Simulation summary

Q: What does SevenNet-0 (machine-learned potential) give for the Ge_Si defect in Pt₃Si (space group No. 62) (site fraction 1/8)?
A: The substitution energy is 0.8 eV.

Task: estimate the HSE12s result for the (100) Ag₂TeS surface (space group No. 36) (4.4 Å thick layer).
Answer: computed band gap 2.0 eV

Q: What does PBEsol give for SnGe5Se3S3 (space group Cm)?
A: The density is 5.332 g/cm³, the mean distance to the nearest neighbour is 2.638 Å, the lattice constant a is 13.09 Å, the lattice constant b is 3.880 Å, the lattice constant c is 11.10 Å and the β of the conventional cell is 115.7 °.

Task: estimate the r2SCAN result for Y₂Rh₂Zn (space group No. 71).
Answer: lattice constant a 4.109 Å, lattice constant b 5.865 Å, lattice constant c 8.210 Å, density 7.536 g/cm³, mean distance to the nearest neighbour 2.697 Å and shortest distance between two atoms 2.569 Å